Simulation summary

| Crystal | Space group | System | Method | Remark | Result |
|---|---|---|---|---|---|
| cubic AlCa₂O₆Ta | #225 | - | DFT (PBEsol) | - | lowest ω_opt(Γ) (< 0 if imaginary) -195.2 1/cm; mean electronic dielectric constant ε_∞ 4.430; energy at which optical absorption first reaches 10 per micrometre 4.445 eV; R at 589 nm 14.98 %; optical constant n at 589 nm 2.263; extinction coefficient κ (λ = 589 nm) 0.000 |
| tetragonal C₈H₃₂N₄O₁₆P₄ | #82 | at 2 GPa | r2SCAN+D3(BJ) | - | lowest ω_opt(Γ) (< 0 if imaginary) 55.77 1/cm |
| tetragonal CuHfPd₂ | #123 | - | PET-MAD-S 1.6 (machine-learned potential) | - | lowest ω_opt(Γ) (< 0 if imaginary) 108.0 1/cm |
| HgZn4S2Te3 | Cm | - | PET-OMAD-S (machine-learned potential) | - | lowest ω_opt(Γ) (< 0 if imaginary) 27.86 1/cm |
| orthorhombic BiLu₅S₄ | #71 | - | DFT (PBEsol) | - | lowest ω_opt(Γ) (< 0 if imaginary) 39.39 1/cm |
| triclinic C₅₀H₆₀N₄S₂ | #2 | - | PET-OMat-S+D3(BJ) (machine-learned potential) | - | lowest ω_opt(Γ) (< 0 if imaginary) 23.66 1/cm |
| Hf3Bi2Sb | Cmcm | - | DFT (PBEsol) | - | lowest ω_opt(Γ) (< 0 if imaginary) 37.40 1/cm |
| tetragonal Br₂Cl₄CsRbRh | #119 | - | DFT (PBEsol) | - | lowest ω_opt(Γ) (< 0 if imaginary) 40.54 1/cm |
| tetragonal Co₃Rh₂ | #139 | - | MACE-MPA-0 (machine-learned potential) | - | lowest ω_opt(Γ) (< 0 if imaginary) 121.7 1/cm |
| trigonal In₄Se₇Sn | #164 | - | rev-vdW-DF2 | - | lowest ω_opt(Γ) (< 0 if imaginary) -52.68 1/cm |
| orthorhombic CaCuPd | #74 | - | SevenNet-0 (machine-learned potential) | - | lowest ω_opt(Γ) (< 0 if imaginary) 80.82 1/cm |
| orthorhombic Co₃Fe₃Mn | #42 | - | DFT (PBEsol) | - | lowest ω_opt(Γ) (< 0 if imaginary) 55.62 1/cm |
| Pu2Ni | P-62m | - | PET-OMat-S (machine-learned potential) | not the ground state | lowest ω_opt(Γ) (< 0 if imaginary) 34.95 1/cm |
| BeCdSiO4 | I-4 | - | DFT (PBEsol) | - | lowest ω_opt(Γ) (< 0 if imaginary) 113.9 1/cm; mean electronic dielectric constant ε_∞ 3.313; orientationally averaged refractive index in the long-wavelength limit 1.820; linear birefringence (e-ray index minus o-ray index) -0.038 |
| monoclinic CaNi₂Sb₂ | #12 | - | PET-OMat-S (machine-learned potential) | - | lowest ω_opt(Γ) (< 0 if imaginary) 23.32 1/cm |
| Cd3HgSeTe3 | P3m1 | - | PET-OMat-S (machine-learned potential) | - | lowest ω_opt(Γ) (< 0 if imaginary) 20.73 1/cm |